Simulation summary

Compound & Symmetry & System & Functional & Remark & Total spin moment m$_s$ of the cell [Bohr magnetons] & max. atomic spin moment m$_s$ [Bohr magnetons] \\
\hline
MnN2Cl2 & C2/m & neutral Cl-on-N antisite, 35-atom cell & r²SCAN+rVV10 & not the ground state & 37 & 4.572 \\